{"compound": "monoclinic C18H8Se4", "space_group": "No. 14", "method": "rVV10", "ΔH_f [eV/atom]": 0.1}
{"compound": "monoclinic CdGa4O7", "space_group": "No. 15", "method": "DFT-PBEsol", "ΔH_f [eV/atom]": -1.8}
{"compound": "tetragonal Zn2MgSi2O7", "space_group": "No. 113", "method": "DFT-PBEsol", "ΔH_f [eV/atom]": -2.2}
{"compound": "rhombohedral Mg4Pt2PdZn", "space_group": "No. 166", "method": "DFT-r2SCAN", "ΔH_f [eV/atom]": -0.7}
{"compound": "CaGa2SSe3", "space_group": "P1", "method": "DFT-HSE06", "ΔH_f [eV/atom]": -1.1}
{"compound": "tetragonal NiPtPd4Au2", "space_group": "No. 139", "method": "DFT-HSE06", "ΔH_f [eV/atom]": -0.2}
{"compound": "cubic Au2CuIn", "space_group": "No. 225", "method": "r2SCAN+SOC", "remark": "doubtful: it includes the strain energy of another functional's geometry", "ΔH_f [eV/atom]": -0.1}
{"compound": "PtTaS2Te2", "space_group": "P3m1", "method": "rev-vdW-DF2", "ΔH_f [eV/atom]": -0.5}
{"compound": "tetragonal CaLaFe4Si4", "space_group": "No. 123", "method": "MS-PBEl", "remark": "doubtful: it includes the strain energy of another functional's geometry", "ΔH_f [eV/atom]": -0.4}
{"compound": "tetragonal WCo4Al3", "space_group": "No. 139", "method": "r2SCAN+rVV10", "ΔH_f [eV/atom]": -0.4}
{"compound": "orthorhombic CaGd3Se4", "space_group": "No. 65", "method": "SevenNet-0 (machine-learned potential)", "remark": "not the ground state", "ΔH_f [eV/atom]": -1.9}
{"compound": "triclinic Mg2ZnCdO4", "space_group": "No. 2", "method": "rev-vdW-DF2", "remark": "doubtful: it includes the strain energy of another functional's geometry", "ΔH_f [eV/atom]": -2.1}